compound	case	theory	remark	result
non-crystalline Ga-Zn oxide of metal composition Ga:Zn = 1:1	O atom (bonded to 3 Ga at 1.83 to 1.93 Å), melt-quench model no. 7, without defects	r²SCAN	such values missed their lab check; a learned potential made the glass	NQCC C_Q for ¹⁷O 5.74 MHz; η (EFG) 0.30
monoclinic HfO₂(-111) hydroxylated to 2.3 bridged and 2.3 terminal OH groups/nm²	surface Hf atom (bonded to 6 O, and to Cl of the adsorbate; 1.6 Å below the adsorbate-free surface's top heavy atom; one of 2 alike) beside intact adsorbed NbCl5, at a coverage of 0.76/nm²	r²SCAN ΔSCF on r²SCAN+rVV10 geometries	its lab check passed, but had no case like this; its calibration, in a metal, may not carry over; a bond of the surface opens; less sure for a transition metal in a compound	E_B(Hf 4f7/2) (adsorbate-free surface E_vac = 0, calibrated to one experimental line) 21.52 eV